Simulation summary

compound	symmetry	case	functional	remark	result
CuI + HCOOH → Cu(HCOO) + HI (gas-phase protonolysis)	-	-	ωB97M-V//ωB97X-D3(BJ)	this method missed its lab check on transition metals' reaction enthalpies	Δ$_{r}$H(298 K) 82.7 kJ/mol; Gibbs free energy change for the reaction at 100 °C and 1 bar 86.5 kJ/mol; Gibbs free energy change for the reaction at 200 °C and 1 bar 87.3 kJ/mol; Gibbs free energy change for the reaction at 300 °C and 1 bar 88.0 kJ/mol; Gibbs free energy change for the reaction at 400 °C and 1 bar 88.6 kJ/mol
gaseous SnEt3	-	name: triethyltin	ωB97M-V//ωB97X-D3(BJ)	-	Sn 5p weight in the excess-electron MO of the relaxed anion 56 %; Sn 5s weight in the excess-electron MO of the relaxed anion 20 %; C 2p weight in the excess-electron MO of the relaxed anion 15 %; H 1s weight in the excess-electron MO of the relaxed anion 5 %; root-mean-square radius of the excess electron's orbital at the optimized anion geometry 2.1 Å
missing O atom near the interface of amorphous SiO$_{2}$ with amorphous InGaZnO$_{4}$, atomistic model 2	-	site with 2 In and 1 Zn neighbors in amorphous InGaZnO$_{4}$, 1.3 Å away from interface 2, electron chemical potential at the a-InGaZnO$_{4}$ VBM, with respect to O$_{2}$ molecules	DFT-r2SCAN	one site in one model; a lower structure may be missing; not checked against measurements	ΔE$_{f}$, charge state +2 -0.16 eV
α-cristobalite SiO2(101) with 4.9 single silanols per nm²	-	C atom (in C13H17HfO4; bonded to H, O and 2 C) of the adsorbed product of the step O-Hf(MeCp)2(OMe)* + O3 → O-Hf(MeCp)(OMe)(MeCpO3)* (earlier: Hf(MeCp)2Me(OMe) binds at O-H and loses Me as CH4), coverage 0.61 per nm²	HSE06 ΔSCF on r²SCAN+rVV10 geometries	not checked against measurements; the product may have lower forms	core-level C 1s binding-energy shift (relative to C bonded to H, 2 C and Hf in gaseous Hf(MeCp)2Me(OMe), 1.42, 1.42 and 2.50 Å from its heavy neighbours) 2.09 eV
2-atom Ir cluster on bare bixbyite In2O3(111)	-	lowest-energy structure found, surface reactions included	r²SCAN+rVV10	this method missed its lab check; it reacts with the surface, and a lower structure may well be missing	−E$_{form}$ per atom of the adsorbed cluster, relative to isolated adatoms (positive = stable) 0.56 eV; E/atom above the bulk metal 2.58 eV; E$_{b}$ = (E$_{slab}$ + n E$_{atom}$ − E$_{cluster}$/slab)/n 4.99 eV
gas-phase DEA pathway from InCl(OH)$_{2}$ to the fragment anion OH⁻ and its neutral counterpart InCl(OH)	-	-	PBE0-D3(BJ)//ωB97X-D3(BJ)	not checked against measurements	thermochemical threshold at 0 K 1.76 eV
a single Mo adatom on Cu(111) with Ta in a quarter of its top layer	-	-	transition-state theory on RPBE	not checked against measurements; the adatom is metastable, as it's lower once it enters or rearranges the surface; the adatom is partly embedded, or the surface buckles under it; functionals disagree on its spin; the added element's arrangement is assumed; the prefactor is assumed, and may be tenfold off	surface-diffusion hop rate per path, lowest-barrier direction, 25 °C 5.7e+06 s⁻¹; surface-diffusion hop rate per path, lowest-barrier direction, 100 °C 1.2e+08 s⁻¹; surface-diffusion hop rate per path, lowest-barrier direction, 250 °C 4e+09 s⁻¹; surface-diffusion hop rate per path, lowest-barrier direction, 400 °C 3e+10 s⁻¹
Ru	P63/mmc	free-standing 1.71 nm thick (0001) film, 8 atomic layers, with 7.9 H atoms/nm² adsorbed in an ordered layer on the top face, 300 K, current along [11-20]	RPBE on rescaled r²SCAN geometries	not checked against measurements	width-normalised Sharvin conductance G$_{Sh}$/W 30.3 G₀/nm; ballistic conductance per unit area 1.36 ×10¹⁵ S/m²; bulk-normalized ballistic conductance per area 0.949; σ/σ$_{bulk}$ in the constant relaxation time approximation with τ = τ$_{bulk}$ 0.742; ballistic conductance normalized to the clean-film value in the same crystallographic direction 0.914
hydrogen-passivated germanium (110) surface	-	neutral Sn atom on Ge's site, 1.36 nm² supercell	HSE06-D3(BJ)//r²SCAN+rVV10	r2SCAN+rVV10 missed its lab check	E(top layer) − E(layer 6) 0.07 eV; ΔE$_{seg}$(L6→L2), negative for favourable segregation -0.03 eV; ΔE$_{seg}$ from layer 6 to layer 3, negative when the atom prefers layer 3 -0.01 eV; energy change on moving the atom from the sixth to the fourth layer -0.01 eV
unsupported (011) nanosheet comprising 6 cationic layers of orthorhombic Pca21-HfO$_{2}$	-	bulk P ∥ c, clean slab	HSE06 on r²SCAN+rVV10 geometries	not checked against measurements; it may have no barrier to the lower form; only metastable; the k-mesh can miss a band edge	ionization potential (IP) on the positive-polarization side 5.61 eV; ionisation energy at the polarisation's negative face 7.01 eV; EA (positive polar face) 1.47 eV; E$_{ea}$ (negatively polarised face) 2.87 eV; theoretical bandgap energy (counting any surface states) 4.14 eV
H-terminated Si$_{0.5}$Ge$_{0.5}$(100)-(2×1) (one H per dimer atom)	-	Cl atom (bonded to Al; one of 3 alike) of intact adsorbed AlCl3, areal coverage of 0.82 per square nanometer	PBEsol ΔSCF on r²SCAN+rVV10 geometries	not checked against measurements; one random arrangement of the alloy	Cl 2p3/2 XPS chemical shift referenced to the Cl atom bonded to Al in the free AlCl$_{3}$ molecule -2.63 eV
H-terminated Si(100)-(2×1), one H per dimer atom	-	etch step (*Si)2SiF2 + HF(g) + H2O(g) → (*Si)SiF3 + *SiH + H2O(g) (HF breaking the Si-Si back bond, with H2O as the proton's relay; once the site has reacted with 1 HF), 1.18 nm² supercell	transition-state theory on HSE06-D3(BJ)//r²SCAN+rVV10	r2SCAN+rVV10 missed its lab check on barriers	log10 of the rate constant (s⁻¹) from the adsorbed state at 25 °C -11.3; log10 of the rate constant (s⁻¹) from the adsorbed state at 250 °C -1.8; log10 of the rate constant (s⁻¹) from the adsorbed state at 600 °C 3.2
elementary step SiH$_{2}$N(CH$_{3}$)$_{2}$* + * → N(CH$_{3}$)$_{2}$* + SiH$_{2}$* on Si-terminated Mo$_{3}$Si(110)	-	-	harmonic transition-state theory on RPBE//rev-vdW-DF2	further bonds break past the saddle	log10 k$_{f}$(200 °C) in s⁻¹ 6.2; log10 k$_{f}$(300 °C) in s⁻¹ 7.6; log10 k$_{f}$(400 °C) in s⁻¹ 8.6; log₁₀(k_−1/s⁻¹), reverse step, per site with θ = 1 for each reacting adsorbate, T = 300 °C 9.8
Mo(N(CH$_{3}$)$_{2}$)4* → Mo(CH$_{3}$NCH$_{2}$)(N(CH$_{3}$)$_{2}$)3* + H* on Si-precovered Mo(110) (14.3 Si/nm²)	-	supercell area of 1.75 nm²	harmonic transition-state theory on optB88-vdW//rev-vdW-DF2	the same calculation in rev-vdW-DF2 missed its lab check on clean surfaces' barriers; an adsorbed state may be short-lived; the surface itself rearranges	log₁₀(k_−1/s⁻¹), reverse step, per site with θ = 1 for each reacting adsorbate, T = 300 °C -0.2
hydroxylated monoclinic ZrO2(-111), with 4.5 bridging OH per nm²	-	tetrakis(dimethylamido)zirconium adsorbed on a full inhibitor layer of bis(dimethylamino)dimethylsilane (bound by SiMe2(NMe2)2 + H* → SiC4H12N* + C2H7N; 2.3 per nm²), less one molecule per cell,, 1.33 nm² cell	ωB97M-V//r²SCAN+rVV10	not checked against measurements	molecular E$_{ads}$, negative for exothermic adsorption -2.36 eV
SiC (carborundum)	P6$_{3}$mc	mode I cleavage on (10-10), 4H polytype, interlayer spacing 0.89 Å at the cleavage plane, mixed Si/C termination on both faces	DFT-r2SCAN	-	cleavage stress σ at an opening of 1.05 Å (unrelaxed) 44.8 GPa; cleavage stress σ at an opening of 1.4 Å (unrelaxed) 27.9 GPa; cleavage stress σ at an opening of 1.9 Å (unrelaxed) 11.9 GPa; cleavage stress σ at an opening of 2.6 Å (unrelaxed) 1.56 GPa; cleavage stress σ at an opening of 3.6 Å (unrelaxed) 0.40 GPa
bare r-SnO$_{2}$(110) (rutile phase)	-	Hf atom (in Cl3Hf; bonded to 3 Cl, and to 3 O of the surface) of the adsorbed product of the step HfCl4 → HfCl3* + Cl*, areal coverage of 0.78 per square nanometer	r²SCAN ΔSCF on r²SCAN+rVV10 geometries	not checked against measurements; the product may have lower forms; less sure for a transition metal in a compound	Hf 4f7/2 chemical shift referenced to the hafnium atom bonded to 4 Cl in the free HfCl$_{4}$ molecule -0.72 eV; initial-state term of ΔE$_{B}$(Hf 4f7/2) relative to Hf attached to 4 Cl in HfCl$_{4}$ gas 0.52 eV; final-state component ΔE$_{final}$ of the Hf 4f7/2 shift from Hf bonded to 4 Cl in HfCl$_{4}$ gas -1.24 eV
TiSi$_{2}$ (titanium disilicide)	Fddd	silicon self-interstitial, a < b < c	PBEsol + transition-state theory with r²SCAN vibrations	the same calculation in r2SCAN missed its lab check on diffusion in compounds; the barrier is too low for transition-state theory	log₁₀ of the defect's own diffusivity parallel to a (cm²/s, not multiplied by defect concentration) at 300 °C -3.5
InGaZnO4 (R3m) with Nb on 6.25% of the Ga sites (7.7×10²⁰ cm⁻³)	-	crystal with Ga and Zn in separate layers, periodic array of neutral dopants, at the undoped r2SCAN lattice, a competing form, site symmetry m	DFT-r2SCAN	not checked against measurements	energy relative to the preferred form with site symmetry m 0.01 eV; average Nb nearest-neighbor distance 1.983 Å; shortest Nb nearest-neighbor distance 1.912 Å; longest bond length around Nb 2.067 Å; deviation of the niobium position from the ideal site 0.08 Å; magnetic moment per dopant atom 0.88 μB
gaseous TiCl2Br⁻	-	triplet, anion of: bromodichlorotitanium	ωB97M-V//ωB97X-D3(BJ)	the singlet is spin-contaminated, so the true gap is probably about twice this	ΔE(triplet → singlet) excluding zero-point energy 0.28 eV
Rh(111) with 1.0 O per nm² on its terrace	-	etch step *Rh + *O → RhO(g) (the Rh is an adatom, and takes O from the terrace), 0.99 nm² cell	r²SCAN+rVV10	not checked against measurements; its electronic state is in doubt; r2SCAN+rVV10's magnetism here may be an artefact; the open-shell product is less sure	overall activation barrier including product desorption (maximum energy increase from any state to a subsequent one) 4.58 eV
CoI$_{2}$ adsorbed on the Co (0001) facet	-	-	detailed balance with unit sticking on r²SCAN+rVV10//rev-vdW-DF2	the same calculation in rev-vdW-DF2 missed its lab check on binding energies	lg(k$_{des}$/s⁻¹) at T = 200 °C -26.1; lg(k$_{des}$/s⁻¹) at T = 300 °C -18.5; lg(k$_{des}$/s⁻¹) at T = 400 °C -13.3
180° domain wall on (110) in polar orthorhombic (Pca21) Hf$_{0.5}$Zr$_{0.5}$O$_{2}$	-	with the tetragonal pattern reversed and the polar layers in register, cations ordered in planes that alternate along c	r²SCAN+rVV10	not checked against measurements	wall energy 163.5 mJ/m²; coherent domain-wall motion barrier per step, with O kept in its cation tetrahedron 610.6 mJ/m²; electric field at which the rigid-wall migration barrier vanishes at 0 K, with oxygen staying inside its cation tetrahedron 40 MV/cm; polarization jump across the domain wall, O kept within its cation tetrahedron 107.8 μC cm⁻²; lattice expansion perpendicular to the wall plane -7 pm
O vacancy in the vicinity of the a-Al$_{2}$O$_{3}$/a-ZrO$_{2}$ interface	-	a-Al$_{2}$O$_{3}$ side, 0.9 Å from interface 1, local coordination 2 Al + 1 Zr	DFT-HSE06	one site in one model; shallow levels aren't counted; includes a wider rearrangement of the stack; a lower structure may be missing	stable defect charge at E$_{F}$ − E$_{V}$ = 0, with E$_{V}$ that of a-ZrO$_{2}$ 2 e; stable defect charge for the Fermi level at the bottom of the conduction band of amorphous ZrO$_{2}$ 0.00 e